Computed values

We ran DD-r2SCAN on Zr_Hf in o-hafnium dioxide [Pca21] (ground-state configuration in each charge state) (remark: the supercell may bias an open shell's anisotropy; not checked against measurements) and found that its lowest principal value of the elastic dipole (positive if it expands the crystal) (charge -1, Fermi level at the valence band top) is 2.4 eV, its middle principal value of the elastic dipole (positive if it expands the crystal) (charge -1, Fermi level at the valence band top) is 6.4 eV and its highest principal value of the elastic dipole (positive if it expands the crystal) (charge -1, Fermi level at the valence band top) is 8.7 eV. When the reaction CH3NC(CH3)O* + O* → CH3C(O)NCH2* + OH* on Ru(10-15) is calculated with harmonic transition-state theory on RPBE//rev-vdW-DF2, the log10 of the forward rate constant in s⁻¹ (200 °C, per site at unit coverages) is -8.7, the log10 of the forward rate constant in s⁻¹ (300 °C, per site at unit coverages) is -5.1, the log10 of the forward rate constant in s⁻¹ (400 °C, per site at unit coverages) is -2.5 and the log10 of the backward rate constant in s⁻¹ (300 °C, per site at unit coverages) is -1.9. When SiCl4 adsorbed on hydroxylated monoclinic ZrO2(-111), with 2.3 terminal OH, 2.3 bridging OH and 2.3 H2O per nm² (coverage 0.75 per nm², intact) is calculated with r2SCAN+rVV10 (remark: at best metastable, as a reacted form is lower in r2SCAN+rVV10; a bond of the surface opens), the deformation energy of the surface is 2.71 eV, the deformation energy of the adsorbate is 4.10 eV, the interaction energy of the deformed adsorbate and surface is -8.35 eV, the nonlocal dispersion term of the adsorption energy is -0.62 eV, the zero-point energy change on adsorption is 0.03 eV and the highest harmonic wavenumber of the adsorbate is 661 cm-1. When dicobalt hexacarbonyl tert-butylacetylene adsorbed on Si(111), with one CH3 on each top Si atom (coverage 0.87 per nm², intact) is calculated with RPBE-D3//r2SCAN+rVV10 (remark: not checked against measurements), the adsorption energy (negative if bound) is -0.64 eV. We ran DFT (r2SCAN) on an O atom (bonded to 2 In, 1 Ga and 1 Zn at 1.92 to 2.20 Å) in amorphous oxide with a metal composition of In:Ga:Zn = 4:2:3 (pristine, quenched model 1) (remark: such values missed their lab check; a learned potential made the glass) and found that its quadrupole coupling C_Q of ¹⁷O is 2.04 MHz and its field-gradient asymmetry η is 0.80. We ran r2SCAN+rVV10 on a C atom (in a molecule with no bond to the surface; bonded to H and 2 C; one of 2 alike) of intact adsorbed pyrrole on α-cristobalite SiO2(101) with 4.9 single silanols per nm² (coverage 0.61 per nm²) and found that its bond length C-H is 1.08 Å, its shortest bond length C-C is 1.38 Å, its longest bond length C-C is 1.42 Å and its height above the adsorbate-free surface's top heavy atom is 2.8 Å. We ran HSE06 on r2SCAN geometries on an O atom (bonded to 2 In, 1 Ga and 1 Zn at 1.85 to 2.55 Å) in am-InGaZnO4 (pristine, quenched model 3) (remark: such values missed their lab check; a learned potential made the glass) and found that its quadrupole coupling C_Q of ¹⁷O is 2.97 MHz. We ran hybrid DFT (HSE06) on the O_i-O_i associate in 4H-carborundum (4H polytype, charge -1, spin 1/2, about C1 symmetry, nucleus: Si with 1 O at 1.81 Å and 4 C at 1.90 to 2.00 Å, 2.0 Å from the atom with the most spin) (remark: this charge is never the stable one; the isotropic part lacks core polarization) and found that its principal ²⁹Si hyperfine value (smallest in size) is 5.59 MHz, its principal ²⁹Si hyperfine value (middle in size) is 13.9 MHz and its principal ²⁹Si hyperfine value (largest in size) is 14.6 MHz. When Ta_i in β-trisilicon tetranitride [P63/m] (charge 0, spin 1/2, about S6 symmetry, nucleus: Ta with 6 N at 2.44 Å and 6 Si at 2.76 Å, part of the defect and with the most spin) is calculated with hybrid DFT (HSE06) (remark: transition-metal guests' couplings missed their lab check; much of the isotropic part may be the PAW potential's error; the PAW potential made test molecules' isotropic parts too large; the orbital term is left out, and may be large; the isotropic part lacks core polarization; in a test radical the isotropic part was over 25% off the all-electron value), the principal ¹⁸¹Ta hyperfine value (smallest in size) is 1789 MHz, the principal ¹⁸¹Ta hyperfine value (middle in size) is 1796 MHz and the principal ¹⁸¹Ta hyperfine value (largest in size) is 1796 MHz. We ran HSE06 on r2SCAN+rVV10 geometries on w-Al0.83Sc0.17N:La with La at 2.08% of cation sites (zero pressure, single Al39Sc8LaN48 SQS realization, uniform (no nucleation or domain walls) switching through the layered hexagonal structure) (remark: not checked against measurements) and found that its switching barrier is 168.0 meV per formula unit. When C trapped at a vacancy in cobalt metal [Fm-3m] (FM, C with 5 Co neighbors, vacancy formation energy included, C chemical potential from CH4/H2) is calculated with RPBE (remark: not checked against measurements), the solution energy (without zero-point energy) is 3.53 eV and the solution energy (with zero-point energy) is 2.99 eV. We ran r2SCAN+rVV10 on a surface O atom (bonded to H and 3 Al; donating an H bond to O; 0.1 Å below the adsorbate-free surface's top heavy atom) beside reacted acetic acid (split into C2H3O2 (on Al) and H (on O)) on bare α-Al2O3(0001) (coverage 0.73 per nm²) (remark: other products may be lower) and found that its bond length O-H is 1.03 Å, its shortest bond length O-Al is 1.83 Å, its longest bond length O-Al is 2.01 Å and its hydrogen-bond length from H to its acceptor (donated to O) is 1.52 Å.